Computed values

ordered CsK1.5Na0.5H2F (C2, No. 5), +1% biaxial strain in the (001) plane
functional: DFT-r2SCAN
maximum first-shell bond length around sodium: 2.475 Å
strain perpendicular to the (001) plane: -0.956 %

Ni2Cu3 (C2/m, No. 12)
functional: DFT-r2SCAN
atomic volume: 11.0 A^3/atom

Hf5Ni (P4/mmm, No. 123)
functional: DFT-PBEsol
bulk elastic modulus: 122 GPa

hcp Ar (P63/mmc)
functional: HSE06+D3
unit cell dimension a: 3.916 Å
unit-cell edge length c: 6.397 Å
ρ: 1.562 g/cm^3
average nearest-neighbor distance ⟨dNN⟩: 3.916 Å
minimum first-shell coordination distance d_min of Ar: 3.916 Å
maximum first-shell bond length around argon: 3.917 Å
measured: a = 3.76, c = 6.141 Å (hcp, below -189.40 C); Ar (solid, Fm-3m): density = 1.65 g/cm³ (frozen solid)

PtRh3 (P4/mmm, No. 123)
functional: SCAN+rVV10
electronic DOS in a window of about ±0.2 eV centered on the Fermi energy: 1.207 states/eV per atom
mean Fermi speed: 4.570 10⁵ m/s

Fe3Al2Si (P4/mmm)
functional: DFT-r2SCAN
atomic volume: 11.5 A^3/atom

MgPb2SnS4 (C2/m, No. 12), at 3 GPa
functional: LDA (VWN)
calculated Eg^dir: 0.593 eV

MnZrF6 (R-3, No. 148)
functional: DFT-HSE06
highest spin magnetic moment among all atomic sites: 4.662 μ_B

BaPb2 (P-3m1, No. 164)
functional: DFT (LDA)
remark: without LO-TO splitting
highest phonon wavenumber at q = 0 (without LO–TO splitting): 109 cm-1

ZnGa2GeN4 (I-42m, No. 121), +4.5% biaxial strain in the (001) plane
functional: DFT-PBEsol
remark: without LO-TO splitting
highest phonon wavenumber at q = 0 (without LO–TO splitting): 674 cm-1

Y2ScInN4 (P4/mmm), -1% biaxial strain in the (001) plane
functional: DFT-r2SCAN
min. optical phonon freq. at Γ (imag. as negative): -170.1 cm-1

ZrFe4Au (F-43m, No. 216), -0.5% biaxial strain in the (001) plane
functional: EAM (force field)
min. optical phonon freq. at Γ (imag. as negative): 131.3 cm-1

AuPd2Sn2Sb (R-3m, No. 166), on the lattice of AuIn2Sn2Sb
functional: DFT-r2SCAN
direction-averaged Drude plasma frequency: 4.492 eV
ωp (basal plane): 4.892 eV
free-carrier plasma energy in the c direction: 3.559 eV
⟨ρλ⟩ (orientational average): 17.78 10⁻¹⁶ Ω m²
basal-plane ρλ: 16.55 10⁻¹⁶ Ω m²
ρ0 × λ (∥ c): 20.89 10⁻¹⁶ Ω m²

Ag2ZnPbTe4 (I-42m, No. 121), at 3 GPa
functional: DFT-HSE06
atomic volume: 31.1 A^3/atom

ordered MgSe0.2S0.4Te0.4 (Imm2, No. 44)
functional: DFT-HSE06
remark: doubtful: it includes the strain energy of another functional's geometry
formation energy referenced to the Imm2 phases of Mg5Se3Te2 and Mg5S3Te2: 1.174 meV/atom

K2NaH2F (Cm), +2.4% biaxial strain in the (001) plane, other dimensions held
functional: PET-MAD-S 1.6 (machine-learned potential)
strain energy Es: 3.193 meV/atom
mean in-plane stress σ∥ (positive = tensile): 1.098 GPa

In3Al2N3P2 (Cm, No. 8)
functional: DFT-HSE06
harmonic mean of the directional hole effective masses: 0.454 mₑ

Co2GaBiO6 (R3, No. 146)
functional: SevenNet-0 (machine-learned potential)
remark: not the ground state
c44: 47.99 GPa
polycrystalline Poisson's ratio ν (Hill average): 0.341
polycrystalline longitudinal elastic wave velocity vl: 5.205 km s⁻¹
polycrystalline shear wave velocity: 2.559 km s⁻¹
θD from elastic constants: 383.5 K

CaAl2S4 (I422)
functional: DFT-r2SCAN
remark: doubtful
me*: 0.56 mₑ

ordered Sn0.8Ge0.2S0.8Se1.2 (P3m1, No. 156)
functional: rVV10
min. optical phonon freq. at Γ (imag. as negative): 13.34 cm-1

Ba3Ca5Cd2 (P1)
functional: DFT-r2SCAN
electronic DOS in a window of about ±0.4 eV centered on the Fermi energy: 1.082 states/eV per atom
maximum zone-centre vibrational frequency of the computational cell: 144.4 cm-1
formation energy referenced to the I4/m phases of Ca4Cd and Ba4Cd: 33.07 meV/atom

Hf2VSe4Te2 (P3m1, No. 156), on the lattice of Hf2SnSe4Te2
functional: MGGAC
electronic DOS in a window of about ±0.2 eV centered on the Fermi energy: 0.264 states/eV per atom
spin polarization near the Fermi level: 63.76 %
highest spin magnetic moment among all atomic sites: 1.775 μ_B

orthorhombic Cu2ZnSiS4, +2.25% uniaxial strain along [001], other dimensions held
functional: PBEsol+D3(BJ)
calculated E_gap: 1.22 eV
measured: unstrained Cu2ZnSiS4 (wurtz-stannite, Pmn21): band gap = 3.1 eV (indirect, E parallel to c, extrapolated to 0 K)

SrNbNO2 (P4mm, No. 99)
functional: DFT-r2SCAN
atomic volume: 14.0 A^3/atom

Ti2Sn2PtS10 (P-3m1, No. 164)
functional: DFT-HSE06
remark: doubtful: it includes the strain energy of another functional's geometry
formation energy: -0.82 eV atom⁻¹

La2Pd2Sn (Immm, No. 71)
functional: PET-OMat-S (machine-learned potential)
Hill shear modulus: 18.20 GPa
E_Hill: 50.30 GPa
polycrystalline Poisson's ratio ν (Hill average): 0.382
polycrystalline longitudinal elastic wave velocity vl: 3.419 km s⁻¹
polycrystalline shear wave velocity: 1.494 km s⁻¹
θD from elastic constants: 172.2 K

Sc3YAl8 (P3m1, No. 156)
functional: DFT-PBEsol
electronic DOS in a window of about ±0.4 eV centered on the Fermi energy: 0.596 states/eV per atom
Hill shear modulus: 66.42 GPa
E_Hill: 159.7 GPa
c11: 184.8 GPa
c12: 42.45 GPa
c13: 47.72 GPa

AgAuICl (Cm, No. 8)
functional: DFT-PBEsol
bulk elastic modulus: 11 GPa

Mg3Sc2Ru (P4/mmm, No. 123)
functional: DFT-r2SCAN
unit cell dimension a: 3.239 Å
unit-cell edge length c: 11.98 Å
ρ: 3.488 g/cm^3
average nearest-neighbor distance ⟨dNN⟩: 2.929 Å

Ti4Co3Cu (Pmmm, No. 47)
functional: EAM (force field)
min. optical phonon freq. at Γ (imag. as negative): 23.11 cm-1

SrAl2C2 (P-3m1, No. 164)
functional: DFT-r2SCAN
remark: doubtful
c-axis component of the lattice thermal conductivity tensor at 300 K: 14.66 W m⁻¹ K⁻¹

ordered SrMg0.5Zn0.5 (R3m, No. 160)
functional: DFT-r2SCAN
e-ph resistivity at 300 K (I ∥ ab): 32.11 uOhm cm
ρph(300 K) along c: 40.77 uOhm cm
total EPC strength λ: 0.597
average distance an electron travels between collisions at 300 K: 4.872 nm